* C30H24CoN4O14 in P-1: r2SCAN+rVV10 n(N 2p) per atom summed over filled states 2.1, occupied N 2p band center relative to the valence band maximum -7.84 eV, n(H 1s) per atom summed over filled states 0.6, occupied H 1s band center relative to the valence band maximum -7.62 eV, n(Co 3d) per atom summed over filled states 7.2, occupied Co 3d band center relative to the valence band maximum -1.78 eV
* Zn2Au4ZrSc2 in Amm2: r2SCAN n(Zn 3d) per atom summed over filled states 10, centroid of the occupied Zn 3d PDOS (E_F = 0) -7.36 eV
* Rb2PdPoO6 in P-3m1: r2SCAN n(O 2p) per atom summed over filled states 4.9, occupied O 2p band center relative to the valence band maximum -1.86 eV
* GaMnRh2 in P4/mmm: r2SCAN n(Ga 4p) per atom summed over filled states 2.2, centroid of the occupied Ga 4p PDOS (E_F = 0) -4.02 eV
* Ni5Pt7 in Cmmm: r2SCAN n(Ni 3d) per atom summed over filled states 8.7, centroid of the occupied Ni 3d PDOS (E_F = 0) -2.16 eV, n(Pt 5d) per atom summed over filled states 9.0, centroid of the occupied Pt 5d PDOS (E_F = 0) -3.58 eV
* La3Cu2Si4 in C2/m: r2SCAN n(La 5d) per atom summed over filled states 2.3, centroid of the occupied La 5d PDOS (E_F = 0) -2.39 eV, n(La 4f) per atom summed over filled states 0.2, centroid of the occupied La 4f PDOS (E_F = 0) -1.67 eV, n(Cu 3d) per atom summed over filled states 9.6, centroid of the occupied Cu 3d PDOS (E_F = 0) -3.61 eV
* Hf2GaAl3 in R-3m: r2SCAN n(Al 3p) per atom summed over filled states 2.2, centroid of the occupied Al 3p PDOS (E_F = 0) -4.26 eV
* quadruple perovskite Mn4Cu3DyO12: r2SCAN+U n(O 2p) per atom summed over filled states 5.0, centroid of the occupied O 2p PDOS (E_F = 0) -4.27 eV